First-principles data

With PET-OMat-S (machine-learned potential), we obtain for CaTaN₂ (space group R-3m) a shear modulus (Hill average) of 137.3 GPa, a Young's modulus (Hill average) of 331.4 GPa, an elastic constant C11 of 383.1 GPa, an elastic constant C12 of 94.32 GPa, an elastic constant C13 of 99.97 GPa and an elastic constant C33 of 344.2 GPa. Calculations on SrMg2P2O8 (space group P-3) with PET-MAD-S 1.6 (machine-learned potential) yield a shear modulus (Hill average) of 28.77 GPa, a Young's modulus (Hill average) of 77.18 GPa, an elastic constant C11 of 124.4 GPa, an elastic constant C12 of 61.40 GPa, an elastic constant C13 of 58.84 GPa and an elastic constant C33 of 121.7 GPa. With DFT (PBEsol), we obtain for SrOs₂O₆ (space group P-31m) a shear modulus (Hill average) of 35.59 GPa, a Young's modulus (Hill average) of 95.43 GPa, an elastic constant C11 of 208.8 GPa, an elastic constant C12 of 139.7 GPa, an elastic constant C13 of 63.84 GPa and an elastic constant C33 of 88.84 GPa. Calculations on Cu₅SnSi (space group P4/mmm) with SevenNet-0 (machine-learned potential) yield a shear modulus (Hill average) of 18.19 GPa, a Young's modulus (Hill average) of 51.60 GPa, an elastic constant C11 of 144.3 GPa, an elastic constant C12 of 82.52 GPa, an elastic constant C13 of 94.13 GPa and an elastic constant C33 of 119.0 GPa.